Simulation summary

Task: estimate the r2SCAN+SOC result for negative charge carriers (e⁻) in cubic PtAsP (P213) (remark: The undoped crystal's own electrons and holes change the coefficient by 10 μV/K or more up to 10¹⁹ per cm³ at 900 K, and the second set's often at heavier doping and lower temperature too. Those values hang on the gap, and on giving electrons and holes the same relaxation time. r2SCAN usually makes a gap too narrow. HSE06 gives these bands a gap of 1.10 eV).
Answer: thermoelectric power (TEP) at 900 K with doping of 1e+18 per cubic centimetre -188 μV/K, thermoelectric power (TEP) at 900 K with doping of 1e+19 per cubic centimetre -435 μV/K, thermoelectric power (TEP) at 900 K with doping of 1e+20 per cubic centimetre -270 μV/K and thermoelectric power (TEP) at 900 K with doping of 1e+21 per cubic centimetre -154 μV/K

Task: estimate the HSE06+SOC result for electrons in rutile PtO2 (P42/mnm).
Answer: thermoelectric power (TEP) at 600 K with doping of 1e+18 per cubic centimetre -460 μV/K, thermoelectric power (TEP) at 600 K with doping of 1e+19 per cubic centimetre -268 μV/K, thermoelectric power (TEP) at 600 K with doping of 1e+20 per cubic centimetre -126 μV/K and thermoelectric power (TEP) at 600 K with doping of 1e+21 per cubic centimetre -120 μV/K

Task: estimate the r²SCAN result for tetragonal La2Pd2AsPO2 (P4mm) (at 600 K).
Answer: median heat-carrier speed in the least thermally conductive direction 2.0 km/s and τ_median of heat carriers along the axis of smallest κ 9.9 ps

Q: What does HSE06+SOC give for free holes in tetragonal AgCuAl2S4 (I-42m)?
A: The thermoelectric power (TEP) at 600 K with doping of 1e+18 per cubic centimetre is 702 μV/K, the thermoelectric power (TEP) at 600 K with doping of 1e+19 per cubic centimetre is 504 μV/K, the thermoelectric power (TEP) at 600 K with doping of 1e+20 per cubic centimetre is 310 μV/K and the thermoelectric power (TEP) at 600 K with doping of 1e+21 per cubic centimetre is 151 μV/K.